{"formula": "Th", "sg": "Fm-3m", "xc": "DFT-r2SCAN", "absorption of a small sphere in water (400 to 700 nm) [μm²/μm³]": 6.2, "absorption of a small sphere in water (700 to 1350 nm) [μm²/μm³]": 2.1}
{"formula": "CuPd2Te6", "sg": "P-31m, no. 162", "xc": "r2SCAN+rVV10", "absorption of a small sphere in water (400 to 700 nm) [μm²/μm³]": 14, "absorption of a small sphere in water (700 to 1350 nm) [μm²/μm³]": 2.5}
{"formula": "Mg3Ti2Al18", "sg": "Fd-3m", "xc": "DFT-r2SCAN", "absorption of a small sphere in water (400 to 700 nm) [μm²/μm³]": 8.2, "absorption of a small sphere in water (700 to 1350 nm) [μm²/μm³]": 2.3}
{"formula": "Au3In2Sn", "sg": "P21/m, no. 11", "xc": "DFT-r2SCAN", "absorption of a small sphere in water (400 to 700 nm) [μm²/μm³]": 8.3, "absorption of a small sphere in water (700 to 1350 nm) [μm²/μm³]": 1.6}
{"formula": "CaPt2Al3", "sg": "C2/m, no. 12", "xc": "DFT-r2SCAN", "absorption of a small sphere in water (400 to 700 nm) [μm²/μm³]": 31, "absorption of a small sphere in water (700 to 1350 nm) [μm²/μm³]": 3.3}
{"formula": "W2Mo", "sg": "Fmmm, no. 69", "xc": "DFT-r2SCAN", "absorption of a small sphere in water (400 to 700 nm) [μm²/μm³]": 9.7, "absorption of a small sphere in water (700 to 1350 nm) [μm²/μm³]": 5.3}
{"formula": "LaRhIr", "sg": "Imma, no. 74", "xc": "DFT-r2SCAN", "absorption of a small sphere in water (400 to 700 nm) [μm²/μm³]": 13, "absorption of a small sphere in water (700 to 1350 nm) [μm²/μm³]": 2.7}
{"formula": "CaZn10Ga2", "sg": "Fmmm, no. 69", "xc": "DFT-r2SCAN", "absorption of a small sphere in water (400 to 700 nm) [μm²/μm³]": 7.0, "absorption of a small sphere in water (700 to 1350 nm) [μm²/μm³]": 2.1}